We ran r2SCAN on the LiTi2Ir3 (10-14) surface (space group P-3m1) and found that its E_surf is 2.71 J/m².
We ran r2SCAN on Sc5Te3 (space group P63/mcm) and found that its calculated E_gap is 0.00 eV.
We ran r2SCAN on YRu2Si2 (space group I4/mmm) and found that its shear modulus of elasticity is 88 GPa and its Young's modulus (Y) is 223 GPa.
We ran r2SCAN on Hf16Mo16C31S (space group R3m) (spin polarisation off) and found that its calculated E_gap is 0.00 eV.
We ran r2SCAN+rVV10 on Tl3TaSe4 (space group I-43m) and found that its Wulff shape elongation is 1, its flatness of the equilibrium crystal habit is 1, its area fraction of the dominant facet family in the Wulff shape is 90 %, its Wulff-averaged surface energy is 0.259 J/m², its formation energy of a 5 nm nanoparticle is -0.612 eV/atom and its sphericity Ψ of the equilibrium particle shape is 0.93.
When interstitial Fe in In2AlSb3 (space group I-4m2) is calculated with r2SCAN+rVV10, against HSE06's band edges, the donor CTL below the CB minimum is 0.18 eV and the depth ΔE of the deepest defect level from the closer of E_c and E_v is 0.18 eV.
When As4Se3 (space group R-3m) is calculated with r2SCAN+rVV10, the total magnetic moment per atom is 0.00 μB per atom.
We ran r2SCAN on a neutral Ag vacancy in Ag2SnTe3 (space group Cc) (Ag-rich) and found that its defect formation energy is 0.36 eV.
We ran r2SCAN on the (214) surface of W5Mo3 (space group P4/mmm) and found that its E_surf is 3.49 J/m².
We ran a constant relaxation time in r2SCAN with spin-orbit coupling on Ga2SnTe (space group I-42d) (temperature: 300, doping: 20) and found that its CRTA Seebeck coefficient α at an n-type carrier density of 10²⁰ cm⁻³ and 300 K is -86 uV/K and its CRTA Seebeck coefficient α at a p-type carrier density of 10²⁰ cm⁻³ and 300 K is 81 uV/K.
We ran the study of a defect (r2SCAN+rVV10, against HSE06's band edges) on a calcium dopant on a gold site in Sr2AuP (space group P21/m) and found that its formation energy of the defect with the Fermi level at mid-gap, under growth conditions that favour it is 1.92 eV.
When ScRh2Sn2 (space group P4/nmm) is calculated with r2SCAN, the crystal density is 8.11 g/cm3, the decomposition energy ΔE_d (compound minus competing phases) is 268 meV atom⁻¹, the E_coh per atom is 4.81 eV/atom and the N(E_F) is 0.63 per eV per atom.
We ran r2SCAN on Ca3Al2N4 (space group P212121) and found that its E_form is -1.34 eV/atom.
We ran r2SCAN on BaBiO(BO3) (space group Pnma) and found that its self-trapped electron level depth is 2.64 eV and its electron self-trapping energy is 0.90 eV.
We ran r2SCAN on Ca2AgZn3 (space group Cm) and found that its E_form is -0.31 eV/atom.
When GaAsO4 (space group Cmmm) is calculated with HSE06, the calculated direct band gap is 2.82 eV and the calculated energy gap including spin-orbit interaction is 2.82 eV.